First-principles data

Compound & Space group & Case & Theory & Remark & Result \\
\hline
Ag2Au & I4/mmm & +3% biaxial strain in the (001) plane & GGA-PBEsol & without LO-TO splitting & highest optical phonon frequency at Γ 162 cm^-1 \\
HfSnSe2Te2 & C2/m & +2% biaxial strain in the (100) plane & r2SCAN+D3(BJ) & - & lowest optical-branch frequency at the BZ center (negative for an imaginary mode) 29.80 cm^-1 \\
BaPtWO6 & P312 & - & GGA-PBEsol & - & volume 15 Å³/atom \\
In3Al2AsSb4 & R3m & at 1.5 GPa & optB88-vdW & - & computed energy gap 0.0 eV \\
Y2AlInO6 & Cm & -3% biaxial strain in the (100) plane & r2SCAN+rVV10 & - & volume 12 Å³/atom \\
TiCuGaAl & Pmmm & - & r²SCAN & - & lowest optical-branch frequency at the BZ center (negative for an imaginary mode) 138.8 cm^-1; electron-phonon coupling strength λ 0.204; electron MFP at room temperature 12.52 nm \\
Ca3Ag2Si & P4/mmm & - & rMS-RPBEl & - & D(E) averaged from about 0.2 eV below to about 0.2 eV above EF 0.477 states/eV per atom \\
Cs2ThAu2Te4 & C2/m & - & GGA-PBEsol & doubtful & conduction-band effective mass 0.45 m_e \\
Tl2SrPbBr6 & R3 & - & SevenNet-l3i5 (machine-learned potential) & - & bulk modulus B0 18 GPa \\
EuZn2GaSi & I4mm & - & GGA-PBEsol & - & stiffness matrix element C33 147.3 GPa; stiffness matrix element C44 64.69 GPa; largest local magnetic moment (spin contribution) 6.727 μB; Poisson's ratio νH in the Hill approximation 0.214; longitudinal sound velocity vl (polycrystalline) 4.616 km s⁻¹; speed of sound (shear waves, polycrystal) 2.785 km s⁻¹ \\
La2Rh3Ni & R-3m & - & r²SCAN & - & E_form -0.7 eV atom⁻¹ \\
Ga2C & P63/mmc & - & r²SCAN & without LO-TO splitting & highest optical phonon frequency at Γ 542 cm^-1 \\